Within r2SCAN, Mn1 Mo1 V2 (Fm$\bar{3}$m) is found to have a states at the Fermi level per eV per atom of its element (V 3d) of 0.47, a states at the Fermi level per eV per atom of its element (Mo 4d) of 0.21 and a states at the Fermi level per eV per atom of its element (Mn 3d) of 0.31.

CaNi2SiP (P4/nmm) was studied in r2SCAN, where its states at the Fermi level per eV per atom of its element (Ca 3d) equals 0.31, its states at the Fermi level per eV per atom of its element (Ni 3d) equals 0.65, its states at the Fermi level per eV per atom of its element (Si 3p) equals 0.27 and its states at the Fermi level per eV per atom of its element (P 3p) equals 0.49.

Cu2 In1 Ru1 Sc4 (R$\bar{3}$m) was studied in r2SCAN, where its states at the Fermi level per eV per atom of its element (Sc 3d) equals 0.69, its states at the Fermi level per eV per atom of its element (Ru 4d) equals 0.25, its states at the Fermi level per eV per atom of its element (Cu 3d) equals 0.12, its states at the Fermi level per eV per atom of its element (In 5s) equals 0.024 and its states at the Fermi level per eV per atom of its element (In 5p) equals 0.24.

Within r2SCAN, Ag4 Au8 Ga1 (Pmm2) is found to have a states at the Fermi level per eV per atom of its element (Ag 4d) of 0.040, a states at the Fermi level per eV per atom of its element (Au 5d) of 0.076, a states at the Fermi level per eV per atom of its element (Ga 4s) of 0.093 and a states at the Fermi level per eV per atom of its element (Ga 4p) of 0.47.

Within r2SCAN, Ag1 In2 Mg5 Rh2 (P4/mbm) is found to have a states at the Fermi level per eV per atom of its element (Rh 4d) of 0.39, a states at the Fermi level per eV per atom of its element (Ag 4d) of 0.024, a states at the Fermi level per eV per atom of its element (In 5s) of 0.081 and a states at the Fermi level per eV per atom of its element (In 5p) of 0.49.

Within r2SCAN+rVV10, Ag4HgCl8 (P-1) is found to have a states at the Fermi level per eV per atom of its element (Ag 4d) of 0.51, a states at the Fermi level per eV per atom of its element (Hg 5d) of 0.018 and a states at the Fermi level per eV per atom of its element (Cl 3p) of 0.39.

ScHfNiPt (F-43m) was studied in r2SCAN, where its states at the Fermi level per eV per atom of its element (Sc 3d) equals 0.63, its states at the Fermi level per eV per atom of its element (Hf 5d) equals 0.86, its states at the Fermi level per eV per atom of its element (Ni 3d) equals 0.60 and its states at the Fermi level per eV per atom of its element (Pt 5d) equals 0.28.

Within r2SCAN+rVV10, CsFeUSe3 (Cmcm) is found to have a states at the Fermi level per eV per atom of its element (Fe 3d) of 0.86, a states at the Fermi level per eV per atom of its element (U 6d) of 0.21, a states at the Fermi level per eV per atom of its element (U 5f) of 0.78 and a states at the Fermi level per eV per atom of its element (Se 4p) of 0.056.